transition-state theory on r2SCAN+rVV10 predicts that one Xe atom in densified glassy SiO₂ (passing through a ring of 8 Si and 8 O at one periodic cell's bottleneck, centred 1.76 Å from the nearest atom of the undisturbed structure, closest contact 2.69 Å between Xe of the gas and O of the glass) (remark: not checked against measurements; the glass is a bond-switching model; uncertain by an order of magnitude or more; a real film may be far more permeable) has a log10(P in mol/m/s/Pa) for the given cell, dilute-gas regime, 25 °C of -68.2, a log10(P in mol/m/s/Pa) for the given cell, dilute-gas regime, 200 °C of -48.4, a log10(P in mol/m/s/Pa) for the given cell, dilute-gas regime, 400 °C of -38.4 and a log10(P in mol/m/s/Pa) for the given cell, dilute-gas regime, 900 °C of -28.2.